{"compound": "Ge-I", "system": "monovacancy, M_tot = 2 μ_B at q = -2, M_tot = 1 μ_B at q = -3", "method": "DD-r²SCAN", "remark": "the spin is unsure", "(−2/−3) defect level above the top of the valence band [eV]": 0.58, "(−2/−3) defect level below the bottom of the conduction band [eV]": 0.13}
{"compound": "(0001) surface of graphite", "system": "one impact of a neutral 30 eV Ar atom, incidence: normal, impact parameters: 0.70 Å and 0.72 Å (two first-layer C atoms), slab temperature: 0 K, depth origin: topmost host atom, positive downward", "method": "r²SCAN molecular dynamics", "remark": "one trajectory, not a mean", "potential energy change at 1.1 fs [eV]": -0.02, "potential energy change at 6.5 fs [eV]": 0.31, "potential energy change at 12 fs [eV]": 2.97, "potential energy change at 18.1 fs [eV]": 11.81, "potential energy change at 21.2 fs [eV]": 15.37, "potential energy change at 38.4 fs [eV]": 19.17}
{"compound": "amorphous Al₂O₃ with 7.2×10¹⁴ OH/cm²", "system": "Mo(CO)6 adsorbed on a full inhibitor layer of benzenethiol (bound by PhSH + OH* → C6H5S* + H2O; 2.7 per nm²), 1.11 nm² supercell", "method": "r²SCAN+rVV10", "remark": "one patch of a glass that a learned potential made; the slab has a lower form", "closest O···H contact, O of the molecule to H of the surface [Å]": 2.49, "Δz of the precursor's Mo from the undisturbed layer's top heavy atom, positive above it [Å]": -0.5, "q_Bader of the adsorbed molecule [e]": -0.06}
{"compound": "4-layer WSe₂ homostructure with AbA CaC AcA CbC interlayer registry", "system": "stacking sequence read from the bottom up, capital letters denote anions", "method": "LDA", "remark": "not checked against measurements; the LDA lacks long-range dispersion", "Eb per interface [meV/Å²]": 12.77}
{"compound": "Mo(110), with half a layer of O in threefold hollows (2×1)", "system": "one impact of a neutral 25 eV Ar atom, incident along the normal, on a line that passes 0.72 Å from O 1.1 Å above the top and 0.97 Å from Mo 0.1 Å below the top, slab at 0 K, at the moment of the greatest force on the projectile", "method": "PBEsol on r²SCAN geometries", "remark": "not checked against measurements; one trajectory, not a mean", "potential energy change ΔE_pot from the resting slab and far-off projectile [eV]": 13.13}
{"compound": "a 4-atom Co cluster on bare GaN(10-10)", "system": "unreacted with the surface", "method": "r²SCAN+rVV10", "remark": "this method missed its lab check; the flat form isn't level", "energy of the heaped or upright form less the flat-lying form [eV]": 0.46}
{"compound": "substitutional defect Ga_S in an unsupported 2H-WS₂ sheet one monolayer thick", "method": "r²SCAN+rVV10", "remark": "not checked against measurements", "formation energy of the neutral defect relative to solid Ga and α-S [eV]": 3.85}
{"compound": "clean W(110)", "system": "one impact of a neutral 25 eV Cl atom, incidence ⊥ surface, top-layer W 0.87 Å off the incident axis, another W 0.84 Å off it at depth 2.1 Å, slab T = 0 K, depth from the top host atom (+ below, − above)", "method": "r²SCAN molecular dynamics", "remark": "one trajectory, not a mean", "Ek(projectile) at t = 31.5 fs [eV]": 14.73, "Ek(projectile) at t = 38.7 fs [eV]": 14.61, "Ek(projectile) at t = 45.4 fs [eV]": 17.94, "Ek(projectile) at t = 51.7 fs [eV]": 17.94, "Ek(projectile) at t = 58.2 fs [eV]": 17.04, "Ek(projectile) at t = 64.8 fs [eV]": 16.29}
{"compound": "Y-substituted anatase TiO₂ with 2 Y on the Ti sublattice and 1 vacancy on the O sublattice per 16 f.u.", "system": "most stable arrangement identified, P1 cell fully relaxed at 0 GPa, ideal anatase axis convention with a ≤ b", "method": "PBEsol on r²SCAN+rVV10 geometries", "remark": "not checked against measurements; the anatase cell is probably only metastable", "average a-axis dynamical effective charge of yttrium [e]": 4.29, "avg. Y Born effective charge (BEC, bb component) [e]": 3.89, "Born effective charge along c averaged over all Y ions [e]": 4.40, "average a-axis dynamical effective charge of titanium [e]": 6.22, "avg. Ti Born effective charge (BEC, bb component) [e]": 5.84, "Born effective charge along c averaged over all Ti ions [e]": 5.35}
{"compound": "Si(111), with one CH3 on each top Si atom", "system": "recoil ejection of CH3 from the surface, CH₃ with 1 C-Si bond to the surface given 3.687 eV of translational energy straight out along the normal, its C starting 0.40 Å under the highest atom, single run in a 1.15 nm² cell at 0 K", "method": "r²SCAN molecular dynamics", "potential energy change at 8.21 fs [eV]": 1.02, "potential energy change at 18.71 fs [eV]": 2.14, "potential energy change at 32.21 fs [eV]": 2.81, "potential energy change at 51.71 fs [eV]": 3.23, "potential energy change at 77.21 fs [eV]": 3.33}
{"compound": "LuPdGa", "space_group": "Pnma", "system": "relaxed using the r2SCAN functional, b the shortest axis and c the longest", "method": "HSE06", "Sharvin conductance per unit area through the (001) plane [×10¹⁵ S/m²]": 0.392, "Sharvin conductance per unit area through the (100) plane [×10¹⁵ S/m²]": 0.585, "Sharvin conductance per unit area through the (010) plane [×10¹⁵ S/m²]": 0.542, "Sharvin conductance per unit area through the (110) plane [×10¹⁵ S/m²]": 0.590, "Sharvin conductance per unit area through the (101) plane [×10¹⁵ S/m²]": 0.541, "Sharvin conductance per unit area through the (011) plane [×10¹⁵ S/m²]": 0.513}
{"compound": "rutile GeO₂", "system": "sodium at an interstitial site", "method": "DD-RSH-CAM", "Na–O nearest-neighbour bond length for charge +1 [Å]": 1.91}
{"compound": "zinc-blende InP", "space_group": "F-43m", "system": "Er on In's site, neutral, 1e20 defects/cm³", "method": "PBEsol (partly with r²SCAN force constants) + T-matrix and Boltzmann transport", "remark": "the same calculation in r2SCAN missed its lab check", "lattice thermal conductivity reduction at 300 K [%]": 60, "thermal resistivity increment ΔW (300 K) [m K/kW]": 29}
{"compound": "bcc Mo(111) capped with a thin melt-quenched TiN layer", "system": "overlayer of 44 atoms/nm², configurational average (n = 2), 155 Å² surface supercell", "method": "r2SCAN", "remark": "a learned potential made the layer", "average Mo–N bond length between deposited atoms and the substrate [Å]": 2.14, "average Mo–Ti bond length between deposited atoms and the substrate [Å]": 3.00}
{"compound": "free pair of neutral sodium and iridium atoms", "system": "lowest electronic state found, relative to the separated-atom limit", "method": "scalar-relativistic r²SCAN", "remark": "not checked against measurements; lacks spin-orbit coupling, which matters here", "interaction energy at a separation of 1.5 Å [eV]": 9.890, "interaction energy at a separation of 1.6 Å [eV]": 6.239, "interaction energy at a separation of 1.8 Å [eV]": 1.800, "interaction energy at a separation of 2 Å [eV]": -0.342, "interaction energy at a separation of 2.2 Å [eV]": -1.434}
{"compound": "clean TiN(100)", "system": "MoO2Cl2 adsorbed on a full inhibitor layer of hexanethiol (bound by HexSH → C6H13S* + ½ H2; 5.6 per nm²), less one molecule per cell,, 1.78 nm² supercell", "method": "transition-state theory on optB88-vdW//r²SCAN+rVV10", "remark": "not checked against measurements; with estimated vibrations", "activation energy of non-dissociative desorption at 400 °C (Arrhenius) [eV]": 2.90, "log10 of the molecular desorption rate constant in s⁻¹ at 250 °C": -8.8, "log10 of the molecular desorption rate constant in s⁻¹ at 400 °C": -2.6, "log10 of the molecular desorption rate constant in s⁻¹ at 550 °C": 1.4}
{"compound": "the asymmetric 27.8° grain boundary (2 -8 7)/(-10 4 1) (Σ13) in L12 Al3Sc", "method": "RPBE", "remark": "not checked against measurements", "specific grain boundary energy [J m-2]": 0.88}
{"compound": "TiSi₂", "space_group": "Fddd", "system": "solute Ge atoms, chemical-potential range limited by precipitation of the pure elements or by vacancies forming spontaneously, without other compounds as competing phases", "method": "RPBE on r²SCAN geometries", "remark": "the same calculation in r2SCAN missed its lab check", "equilibrium activation energy Q for diffusion via Si vacancies in the Ti-rich limit, measured from its lowest-energy site [eV]": 2.00, "Si-rich equilibrium activation enthalpy of diffusion via V_Si, with its most stable site as the zero of energy [eV]": 2.77}
{"compound": "surface-bound CHCHCHCHCHCHCHC on aluminum-terminated θ-CuAl₂(001)", "method": "r²SCAN+rVV10//rev-vdW-DF2", "remark": "the same calculation in rev-vdW-DF2 missed its lab check", "formation energy (reference species: CH₄(g), H₂(g)) [eV]": 9.66}
{"compound": "amorphous In-Ga-Zn oxide (In:Ga:Zn = 1:3:2)", "system": "O atom (neighbours Ga at 1.86 Å (which has 4 O), Zn at 1.89 Å (3 O), Ga at 1.99 Å (5 O); 2.43 Å from the defect) at interstitial H (charge 0; as H on metal; nearest metals Zn at 1.7 Å, Zn at 1.9 Å, Zn at 2.7 Å, In at 2.8 Å and Zn at 2.8 Å)", "method": "HSE06 on r²SCAN geometries", "remark": "a learned potential made the glass; this form is never the stable one in HSE06", "¹⁷O isotropic hfcc [MHz]": -20.0, "smallest-magnitude principal value of the ¹⁷O hyperfine tensor [MHz]": -3.4, "intermediate-magnitude principal value of the ¹⁷O hyperfine tensor [MHz]": -3.6, "¹⁷O HFC tensor principal value of greatest magnitude [MHz]": -52.9}
{"compound": "amorphous InGa₃Zn₂O₈ capped with amorphous Al₂O₃", "system": "Zn atom (bonded to 3 O at 1.92 to 2.00 Å; 6.2 Å into the amorphous InGa3Zn2O8 from the interface) in a stack", "method": "r²SCAN ΔSCF on HSE06 geometries", "remark": "atoms' shifts narrowly missed their lab check; one small model of the interface", "zinc 2p binding energy minus its average over the interior of the amorphous InGa₃Zn₂O₈ layer [eV]": 0.72}
{"compound": "aqueous conversion of [Cu(C2H3O3)(H2O)4]⁺ (octahedral, doublet, ligand bound by 1 alcohol OH and 1 carboxyl O, protonated at coordinated alcohol O) to [Cu(C2H3O3)(H2O)3]⁺ (square pyramidal, doublet, ligand bound by 1 alcohol OH and 1 carboxyl O, protonated at coordinated alcohol O)", "system": "balanced by liquid water; ligand, in any protonation state: glycolate", "method": "PBE0-D3(BJ)/SMD//B3LYP-D4 with no outer waters", "remark": "not checked against measurements", "ΔG° at 25 °C [kJ/mol]": -3.0}
{"compound": "amorphous ternary oxide containing indium and gallium in a mole ratio of 1 to 1", "system": "In atom (bonded to 6 O; 3.92 Å from the defect) at interstitial H (charge -1; as H on metal; nearest metals In at 1.8 Å, Ga at 2.1 Å, In at 2.3 Å, Ga at 3.3 Å and In at 3.4 Å)", "method": "r2SCAN", "remark": "such values missed their lab check, which had only other elements; a learned potential made the glass; usually not the lowest form at this charge", "C_Q(¹¹⁵In) [MHz]": -222, "quadrupole asymmetry parameter η": 0.58}
{"compound": "isolated slab with 6 metal-atom layers built from bulk antipolar Pbca ZrO₂ in the (001) orientation", "system": "indices based on a 10.1 × 5.3 × 5.1 Å unit cell, -3% in-plane biaxial strain, no adsorbates", "method": "r²SCAN on r²SCAN+rVV10 geometries", "remark": "not checked against measurements", "surface energy per unit area (mean of both faces, relative to the equally strained crystal) [J m-2]": 1.8, "excess energy over the strain-free bulk monoclinic polymorph (P21/c) [meV per cation]": 602.5, "energy of the equally strained parent crystal relative to the unstrained bulk monoclinic (P21/c) phase [meV per cation]": 145.4, "absolute difference in E_vac between the top and bottom surfaces [eV]": 0.00}
{"compound": "the reaction CHCCHCHC* → CCHCHC* + CH* on Ru(10-11)", "method": "optB88-vdW//rev-vdW-DF2", "remark": "not checked against measurements", "ΔE_rxn (species adsorbed separately) [eV]": -0.90}
{"compound": "Ca-doped polar orthorhombic Hf₀.₂₅Zr₀.₇₅O₂ (Pca2₁) with Ca on 3.12% of cation sites and charge-compensating vacancies on 1.56% of O sites", "system": "0 GPa, Zr₂₄Hf₇CaO₆₃ quasirandom supercell, single configuration, single domain, 1-axis on the long axis, 3-axis on the polarization vector as defined from cubic fluorite", "method": "r²SCAN+rVV10", "remark": "not checked against measurements", "elastic stiffness C44 [GPa]": 85, "elastic stiffness C55 [GPa]": 83, "elastic stiffness C66 [GPa]": 117}
{"compound": "4H-SiC", "system": "complex formed by a vacancy on the silicon sublattice and oxygen at an interstitial site, 4H polytype, charge -1, spin 1/2, on the hexagonal site of Si, about Cs symmetry, nucleus: C with 4 Si at 1.88 to 1.90 Å, 2.87 Å from the atom with the most spin", "method": "HSE06", "¹³C isotropic hyperfine parameter a_iso [MHz]": 12.8, "dipolar ¹³C hyperfine coupling constant T (A∥ = a_iso + 2T) [MHz]": 2.79, "atomic spin population (Voronoi partitioning) [electrons]": 0.026, "s-projected spin magnetization within the atom's PAW sphere [electrons]": 0.002, "PAW-sphere p spin population of the atom [electrons]": 0.013}
{"compound": "AlF₃ (amorphous)", "system": "reaction Al* + 3 F* + SiI4(g) → Al vacancy + AlF2I(g) + SiFI3(g) at a top Al atom (originally bonded to 5 F), 1.39 nm² surface cell", "method": "RPBE//r²SCAN+rVV10", "remark": "r2SCAN+rVV10 missed its lab check on which materials etch; one site of one small amorphous model", "overall reaction energy per atom removed [eV]": 2.22}
{"compound": "amorphous ternary oxide containing gallium and zinc in a mole ratio of 1 to 1", "system": "O atom (bonded to 2 Ga and 1 Zn; 3.62 Å from the defect) at an O vacancy holding one H (charge +1; as H on metal; the missing O was bonded to 2 Ga and 1 Zn; nearest metals Zn at 1.9 Å, Ga at 2.1 Å, Ga at 2.2 Å, Ga at 3.2 Å and Zn at 3.2 Å)", "method": "HSE06 on r²SCAN geometries", "remark": "such values missed their lab check; a learned potential made the glass", "¹⁷O quadrupole coupling C_Q (eQV_zz/h) [MHz]": 4.95}
{"compound": "gas-phase reaction InCl3(thf) → InCl3 + THF", "system": "thf: tetrahydrofuran", "method": "a collision-limit estimate on ωB97M-V//PBE0-D3(BJ)", "remark": "not checked against measurements", "log10 of the upper-bound first-order rate constant (s⁻¹) in the high-pressure limit at 200 °C": 5.5, "log10 of the upper-bound first-order rate constant (s⁻¹) in the high-pressure limit at 300 °C": 7.7, "log10 of the upper-bound first-order rate constant (s⁻¹) in the high-pressure limit at 400 °C": 9.2}
{"compound": "gas-phase reaction PCl4 → PCl3 + Cl", "method": "ωB97M-V//PBE0-D3(BJ)", "BDE_298 [kJ/mol]": 90.0, "Gibbs energy change on reaction at 298 K and 1 bar [kJ/mol]": 56, "Gibbs energy change on reaction at 500 K and 1 bar [kJ/mol]": 32, "Gibbs energy change on reaction at 700 K and 1 bar [kJ/mol]": 8}
{"compound": "gaseous RhMeF2", "system": "name: difluoro(methyl)rhodium", "method": "B2GP-PLYP-D3(BJ)//ωB97X-D3(BJ)", "remark": "not checked against measurements", "vertical IP [eV]": 10.14, "first adiabatic ionization energy [eV]": 9.92, "VEA [eV]": 2.51, "electron affinity E(optimized neutral) − E(optimized anion) [eV]": 2.77, "anion vertical electron detachment energy (VEDE) [eV]": 3.04}